Simulation summary

crystal & case & method & remark & 0 K thermochemical threshold energy [eV] \\
\hline
the gas-phase dissociative ionization e⁻ + RhCl(PF3)2 → RhCl(PF3) + PF3⁺ + 2 e⁻ & - & B2GP-PLYP-D3(BJ)//ωB97X-D3(BJ) & not checked against measurements; a ground state's spin is unsure & 13.55 \\
gas-phase ion-pair formation e⁻ + HfMe2 → HfMe⁺ + CH3⁻ + e⁻ & - & B2GP-PLYP-D3(BJ)//ωB97X-D3(BJ) & not checked against measurements; the spin-orbit correction may lower a closed shell slightly too much & 9.44 \\
gas-phase dissociative ionization e⁻ + InMe(nBu) → InMe⁺ + nBu + 2 e⁻ & - & B2GP-PLYP-D3(BJ)//ωB97X-D3(BJ) & not checked against measurements & 8.19 \\
Sb⁺ + CF$_{3}$ + 2e⁻ product channel in the electron ionization of gas-phase Sb(CF$_{3}$) & - & PBE0-D3(BJ)//ωB97X-D3(BJ) & not checked against measurements; an atom's spin-orbit lowering may be too small & 10.73 \\
the gas-phase dissociative ionization e⁻ + La(OMe) → La⁺ + OCH3 + 2 e⁻ & - & PBE0-D3(BJ)//ωB97X-D3(BJ) & not checked against measurements; an atom's spin-orbit lowering may be too small & 10.22 \\
the gas-phase dissociative electron attachment e⁻ + SiBr(NMe2)3 → SiBr(NMe2)2 + NMe2⁻ & - & r2SCAN-D4//ωB97X-D3(BJ) & not checked against measurements & 3.35 \\
electron-induced dipolar dissociation of gaseous BeCl$_{2}$ into Cl⁻ and BeCl⁺ & - & CCSD(T)//ωB97X-D3(BJ) & not checked against measurements & 10.72 \\
gas-phase ion-pair formation e⁻ + HfCpH → HfH⁺ + Cp⁻ + e⁻ & - & B2GP-PLYP-D3(BJ)//ωB97X-D3(BJ) & not checked against measurements; a ground state's spin is unsure; a structure keeps a stray imaginary mode & 9.61 \\
the gas-phase dissociative electron attachment e⁻ + SeEtF → SeF + C2H5⁻ & - & ωB97M-V//ωB97X-D3(BJ) & not checked against measurements & 2.91 \\
the gas-phase dissociative electron attachment e⁻ + WOF4(OMe2) → WF4(OMe2) + O⁻ & - & r2SCAN-D4//ωB97X-D3(BJ) & not checked against measurements & 6.36 \\
the gas-phase ion-pair formation e⁻ + HfOF → HfF⁺ + O⁻ + e⁻ & - & B2GP-PLYP-D3(BJ)//ωB97X-D3(BJ) & not checked against measurements & 13.17 \\
the gas-phase dissociative electron attachment e⁻ + BOCl → BO⁻ + Cl & - & PBE0-D3(BJ)//ωB97X-D3(BJ) & not checked against measurements & 2.75 \\
gas-phase dissociative ionization e⁻ + MoO2Cl(NEtMe) → MoOCl(NEtMe)⁺ + O + 2 e⁻ & - & B2GP-PLYP-D3(BJ)//ωB97X-D3(BJ) & not checked against measurements; spin-contaminated & 14.26 \\
the gas-phase dissociative electron attachment e⁻ + BH2Ph → BH2 + Ph⁻ & - & r2SCAN-D4//ωB97X-D3(BJ) & not checked against measurements & 3.96 \\
gas-phase ion-pair formation e⁻ + AlMe3(NMe3) → AlMe2(NMe3)⁺ + CH3⁻ + e⁻ & - & ωB97M-V//ωB97X-D3(BJ) & not checked against measurements & 8.27 \\
the gas-phase ion-pair formation e⁻ + AlMe(OiPr) → AlMe⁺ + OiPr⁻ + e⁻ & - & B2GP-PLYP-D3(BJ)//ωB97X-D3(BJ) & not checked against measurements & 9.41 \\
gas-phase dissociative ionization e⁻ + TaCl3(NEtMe) → TaCl2(NEtMe) + Cl⁺ + 2 e⁻ & - & r2SCAN-D4//ωB97X-D3(BJ) & not checked against measurements; a ground state's spin is unsure & 17.75 \\
gas-phase dissociative ionization e⁻ + Sn(NEtMe) → Sn⁺ + NEtMe + 2 e⁻ & - & r2SCAN-D4//ωB97X-D3(BJ) & not checked against measurements & 9.65 \\
gas-phase ion-pair formation e⁻ + SnMeI → SnI⁺ + CH3⁻ + e⁻ & - & CCSD(T)//ωB97X-D3(BJ) & not checked against measurements & 9.22 \\
process SnHBr$_{3}$(g) + e⁻ → SnHBr$_{2}$(g) + Br⁺(g) + 2e⁻ & - & CCSD(T)//ωB97X-D3(BJ) & not checked against measurements & 14.84 \\
the gas-phase dissociative electron attachment e⁻ + SiMe3(NHSiMe3) → SiMe3 + NHSiMe3⁻ & - & ωB97M-V//ωB97X-D3(BJ) & not checked against measurements & 3.25 \\
the gas-phase dissociative electron attachment e⁻ + i-C3F7CN → i-C3F7⁻ + CN & parent molecule: heptafluoroisobutyronitrile & PBE0-D3(BJ)//ωB97X-D3(BJ) & not checked against measurements & 2.34 \\
the gas-phase ion-pair formation e⁻ + 1,3-C4F6 → CF2CFCFCF⁺ (rearranged) + F⁻ + e⁻ & parent molecule: hexafluoro-1,3-butadiene & ωB97M-V//ωB97X-D3(BJ) & not checked against measurements & 9.19 \\
the gas-phase ion-pair formation e⁻ + WH2Cl4 → WHCl4⁺ + H⁻ + e⁻ & - & r2SCAN-D4//ωB97X-D3(BJ) & not checked against measurements & 9.31 \\
gas-phase dissociative ionization e⁻ + GaMe(NHMe) → GaMe⁺ + NHMe + 2 e⁻ & - & B2GP-PLYP-D3(BJ)//ωB97X-D3(BJ) & not checked against measurements & 9.63 \\
O atom elimination from ReOF$_{2}$ upon gas-phase electron capture to leave the ReF$_{2}$⁻ anion & - & PBE0-D3(BJ)//ωB97X-D3(BJ) & not checked against measurements & 4.84 \\
the gas-phase dissociative electron attachment e⁻ + GaCl2(NSi2H6) → GaCl2 + NSi2H6⁻ & - & r2SCAN-D4//ωB97X-D3(BJ) & not checked against measurements & 0.79 \\
gas-phase dissociative ionization e⁻ + TiCp(NH2) → Ti(NH2) + Cp⁺ + 2 e⁻ & - & B2GP-PLYP-D3(BJ)//ωB97X-D3(BJ) & not checked against measurements & 12.70 \\
dissociative ionization of gaseous CF$_{3}$CH=CHCF$_{3}$ to CF$_{3}$CHCCF$_{3}$⁺ + H + 2e⁻ by electron impact & parent molecule: (E)-1,1,1,4,4,4-hexafluoro-2-butene & ωB97M-V//ωB97X-D3(BJ) & - & 14.58 \\
process SiFClBrI(g) + e⁻ → SiFBrI(g) + Cl⁺(g) + 2e⁻ & - & CCSD(T)//ωB97X-D3(BJ) & not checked against measurements & 17.51 \\
electron-impact cracking of NbCl$_{4}$ gas to NbCl$_{3}$⁺ + Cl + 2e⁻ & - & PBE0-D3(BJ)//ωB97X-D3(BJ) & not checked against measurements & 12.13 \\
the gas-phase dissociative ionization e⁻ + TiH4 → TiH3⁺ (rearranged) + H + 2 e⁻ & - & CCSD(T)//ωB97X-D3(BJ) & not checked against measurements & 9.62 \\